Calculated properties

According to r2SCAN, Fd-3m diamond containing 2.8×10²¹ cm⁻³ of substitutional Sb (1.56% of all C sites) (regularly spaced neutral dopants, constrained to the pristine r2SCAN cell, no SO coupling) (remark: not checked against measurements) has a dopant scattering potential for electrons (rms matrix element times cell volume, between states 0.88 Å⁻¹ apart and 0.00 eV from the band edge) of 46 eV Å³.

According to r2SCAN, an O atom (of a hydroxyl; neighbours Ga at 1.96 Å (which has 5 O), Ga at 1.97 Å (5 O); H at 1.005 Å; 1.01 Å from the defect) at interstitial H (charge +1; as a hydroxyl; nearest metals Ga at 2.3 Å, Ga at 2.4 Å, Ga at 2.5 Å, Ga at 2.6 Å and Ga at 3.4 Å) in amorphous GaZnO_x (Ga/Zn = 5/1) (remark: such values missed their lab check; a learned potential made the glass; includes a lasting rearrangement of the glass) has a quadrupole coupling C_Q of ¹⁷O of 7.34 MHz and a field-gradient asymmetry η of 0.14.

At the r2SCAN+rVV10 level, a single adatom of Cu on Al(111) with one quarter of its top-layer sites taken by In (remark: this method missed its lab check on metal adatoms; the adatom is metastable, as it's lower once it enters or rearranges the surface; the added element's arrangement is assumed) shows an adsorption energy from the free atom (negative if bound) of -3.382 eV.

At the RPBE//r2SCAN+rVV10 level, the removal of one surface atom as GeCl2(g) on Ge(111), with one Cl on each top Ge atom, after adsorbing 14.4 O per nm² (1.25 nm² cell) (remark: not checked against measurements; a rebuilt layer, which a real surface needn't reach; an upper bound) shows a removal energy (at the easiest site found, with any ligands taken from the surface) of 0.43 eV.

At the level of a mean-field microkinetic model on rev-vdW-DF2 (worse than guessing on published processes), thermal ALD of HfSi on Si-terminated HfSi(210) (axes b < c < a) from HfCpCl3, then SiH3N(CH3)2 (doses: 10 Pa for 2 s then 100 Pa for 10 s, with 5 s purges) (remark: this model missed its lab check; the model has no sink for the precursor's carbon, so any that stays limits growth; no growth of HfSi, with solid C favoured; that may be false, as this functional puts deposition too far uphill) shows a net Hf growth per cycle (300 °C) of 0.00 atoms/nm², a net Si growth per cycle (300 °C) of 0.00 atoms/nm², a net Hf growth per cycle (400 °C) of 0.00 atoms/nm² and a net Si growth per cycle (400 °C) of 0.00 atoms/nm².

At the HSE06 ΔSCF on r2SCAN+rVV10 geometries level, a Cl atom (bonded to H, and to Si of the surface) of intact adsorbed HCl on adsorbate-free β-Si<sub>3</sub>N<sub>4</sub>(10-10) (coverage = 0.76/nm2) (remark: its lab check passed, but had no case like this; at best metastable, as a reacted form is lower; less sure, as electrons probably drifted into a level that the hole pulls down) shows a core-level Cl 2p3/2 binding energy (from the vacuum level of the adsorbate-free surface, calibrated to one measured line) of 208.25 eV.

According to r2SCAN with HSE06 band edges, the point defect Er<sub>Sr</sub> in tausonite (strontium titanium trioxide) (remark: a further charge may be stable; this method missed its lab check) has a highest stable charge of 1 e and a lowest stable charge of 0.00 e.

According to HSE06, the Mg<sub>Si</sub>-S<sub>C</sub> complex in 4H-carborundum (P6<sub>3</sub>mc, hexagonal) (4H polytype, charge +1, spin 1/2, on the quasi-cubic site of C and the quasi-cubic site of Si, about C1 symmetry, nucleus: Si with 4 C at 1.87 to 1.91 Å, 1.87 Å from the atom with the most spin) has a net spin on the atom (in its Voronoi cell) of 0.003 electrons, a net s spin on the atom (in its PAW sphere) of -0.003 electrons, a net p spin on the atom (in its PAW sphere) of -0.007 electrons and a net d spin on the atom (in its PAW sphere) of 0.010 electrons.

According to HISS, the point defect F<sub>O</sub> in ordered Hf<sub>0.5</sub>Zr<sub>0.5</sub>O<sub>2</sub> (Pc, monoclinic) (O position, neighbour shell 1 Hf + 2 Zr averaging 2.11 Å, spin moment 0 μB at q = +1, 1 μB at q = 0, metastable at q = +1) (remark: the host also self-traps holes; such values missed their lab check) has an emission width at 0 K (hole capture at charge 0) of 0.59 eV.

According to r2SCAN+rVV10, a surface O atom (bonded to H and 2 Al; donating an H bond to O; 3.4 Å below the adsorbate-free surface's top heavy atom) beside intact adsorbed Hf(MeCp)2Me(OMe) on amorphous Al2O3 with 7.2 OH per nm² (coverage 0.45 per nm²) (remark: one small patch, and a learned potential made the glass; the surface is metastable, as it has a lower form; a bond of the surface opens) has a bond length O-H of 1.00 Å, a bond length O-Al of 1.77 Å and a hydrogen-bond length from H to its acceptor (donated to O) of 1.55 Å.

At the r2SCAN+rVV10 with HSE06 band edges level, the point defect Li<sub>i</sub> in orthorhombic diantimony triselenide (remark: a lower state may be missing; the carriers may be the host's own; a further charge may be stable) shows an only stable charge of 1 e.

At the r2SCAN level, a Zn atom (bonded to 4 O and 1 H; to 5 O without the defect; 1.92 Å from the defect) at an O vacancy holding one H (charge +1; as H on metal; the missing O was bonded to 2 Ga and 1 Zn; nearest metals Ga at 1.7 Å, Zn at 2.0 Å, Ga at 2.5 Å, Zn at 2.9 Å and Ga at 3.1 Å) in amorphous GaZnO_x (Ga/Zn = 2/1) (remark: not checked against measurements; a learned potential made the glass; includes a lasting rearrangement of the glass; without the cell's charged background, about 0.2 eV higher per unit of positive charge; with the core hole its sign may differ) shows an initial-state Zn 1s binding-energy shift (relative to its element's mean in the defect-free film) of 0.54 eV and an initial-state Zn 1s binding-energy shift (relative to the same atom without the defect) of 0.35 eV.